| Compound | Symmetry | Case | Method | Remark | Result |
|---|---|---|---|---|---|
| B4 ZnO | - | oxygen vacancy next to copper incorporated on the zinc sublattice, charge +2, spin 1/2, about Cs symmetry, nucleus: Zn with 4 O at 1.95 to 1.97 Å, 3.33 Å from the atom with the most spin, mean of 2 alike | hybrid DFT (HSE06) | - | eQV_zz/h (⁶⁷Zn) -4.59 MHz; η 0.78; site spin magnetisation (Voronoi-cell integration) 0.000 electrons; d contribution to the site's PAW-sphere spin magnetisation 0.001 electrons |
| InGaZnO<sub>4</sub> | P2/m, no. 10 | native oxygen interstitial next to hafnium incorporated on the indium sublattice, Ga and Zn ordered in rows, charge 0, spin 1/2, on the In site with 6 O at a mean 2.19 Å, about Cs symmetry, nucleus: Zn with 6 O at 2.02 to 2.26 Å, 2.07 Å from the atom with the most spin | DD-PBE0 on HSE06 geometries | this charge is never the stable one | eQV_zz/h (⁶⁷Zn) 15.1 MHz; site spin magnetisation (Voronoi-cell integration) -0.005 electrons |
| diamond cubic Si | - | substitutional zinc atom next to a substitutional tin atom, charge -1, spin 1/2, about C3v symmetry, nucleus: Zn with 3 Si at 2.33 to 2.34 Å and 1 Sn at 2.66 Å, part of the defect, 2.66 Å from the atom with the most spin | r2SCAN on HSE06 geometries | - | eQV_zz/h (⁶⁷Zn) 42.0 MHz; site spin magnetisation (Voronoi-cell integration) 0.143 electrons |